Computed values

## β-PdZn (P4/mmm, tetragonal)
r2SCAN + spin-orbit coupling + Boltzmann transport results
remark: the same calculation in r2SCAN missed its lab check
electron mean free path in the a direction at 295 K, as the ρλ product over the electron-phonon resistivity: 29.5 nm
electron mean free path in the c direction at 295 K, as the ρλ product over the electron-phonon resistivity: 27.3 nm
current-weighted electron mean free path along the a axis at 295 K: 32.1 nm
current-weighted electron MFP along c at 295 K: 30.1 nm

## Mo$_2$CoB$_2$ (Immm, orthorhombic)
RPBE + Boltzmann transport results
remark: the same calculation in r2SCAN missed its lab check
electron mean free path in the a direction at 295 K, as the ρλ product over the electron-phonon resistivity: 5.04 nm
b-axis electron mean free path at 295 K, ρλ/ρ$_{ph}$: 5.36 nm
electron mean free path in the c direction at 295 K, as the ρλ product over the electron-phonon resistivity: 5.15 nm
current-weighted electron mean free path along the a axis at 295 K: 5.34 nm
electron mean free path along [010], weighted by contribution to the current, at 295 K: 5.79 nm
current-weighted electron MFP along c at 295 K: 5.51 nm

## Heusler Cu$_2$ZrAl
r2SCAN + spin-orbit coupling + Boltzmann transport results
remark: the same calculation in r2SCAN missed its lab check
EMFP at 295 K (ρλ product / phonon-limited resistivity): 7.26 nm
electronic mean free path at 295 K, weighted by contribution to the current: 7.40 nm

## Li2AgAl (F-43m)
PBEsol + Boltzmann transport results
remark: the same calculation in r2SCAN missed its lab check
EMFP at 295 K (ρλ product / phonon-limited resistivity): 13.8 nm
electronic mean free path at 295 K, weighted by contribution to the current: 14.3 nm